rev-vdW-DF2 predicts that WTiMo2Te8 (Cm) (+1.5% biaxial strain in the (100) plane, other dimensions held) has a N(E) within ~0.4 eV of EF of 0.429 states/eV per atom and an average in-plane stress (tensile positive) of 1.977 GPa.
LDA gives C7Si5 (Cm, monoclinic) (-1% biaxial strain in the (010) plane) a N(E) within ~0.4 eV of EF of 0.092 states/eV per atom.
TPSS gives thiospinel LiS4Ti2 (remark: doubtful) a N(E) within ~0.4 eV of EF of 0.485 states/eV per atom.
PW91 predicts that Y5Ni2Bi (I4/mcm) (remark: doubtful: the average over energy may be far from the value at the Fermi level itself, and can even change the other way) has a N(E) within ~0.4 eV of EF of 1.025 states/eV per atom.
rev-vdW-DF2 predicts that C8Pb7Si (P3m1, trigonal) has a N(E) within ~0.4 eV of EF of 0.217 states/eV per atom.
PBEsol predicts that CrN (I4/mmm, tetragonal) (+0.5% biaxial strain in the (001) plane) (remark: doubtful) has a N(E) within ~0.4 eV of EF of 0.628 states/eV per atom.
LDA predicts that NbSn2 (Fddd, orthorhombic) (+1% uniaxial strain along [010], other dimensions held) has a N(E) within ~0.4 eV of EF of 0.522 states/eV per atom, a total energy per atom referenced to zero strain of 1.122 meV/atom and a uniaxial normal stress (compression negative) of 1.834 GPa.
r²SCAN gives Ga3HfNi12 (P4/mmm, tetragonal) (remark: doubtful) a N(E) within ~0.4 eV of EF of 0.601 states/eV per atom and a DOS spin polarization near EF of -45.31 %.
r²SCAN gives Al4CuRu (P4/nmm, tetragonal) (+2% biaxial strain in the (001) plane) a N(E) within ~0.4 eV of EF of 0.387 states/eV per atom, a total energy per atom referenced to zero strain of 7.480 meV/atom and an average in-plane stress (tensile positive) of 3.785 GPa.
PBE predicts that Ag11CuSn4 (Amm2, orthorhombic) (+2.4% biaxial strain in the (001) plane, other dimensions held) has a N(E) within ~0.4 eV of EF of 0.284 states/eV per atom, a total energy per atom referenced to zero strain of 10.41 meV/atom and an average in-plane stress (tensile positive) of 3.474 GPa.
PBE predicts that CrO3S6W2 (Cmmm, orthorhombic) has a N(E) within ~0.4 eV of EF of 0.422 states/eV per atom, a DOS spin polarization near EF of 34.58 % and a largest on-site spin moment of 3.063 Bohr magnetons.
r²SCAN gives GeSi3TaTi (C222, orthorhombic) (-4.5% biaxial strain in the (010) plane) a N(E) within ~0.4 eV of EF of 0.281 states/eV per atom, a total energy per atom referenced to zero strain of 100.5 meV/atom and an average in-plane stress (tensile positive) of -26.19 GPa.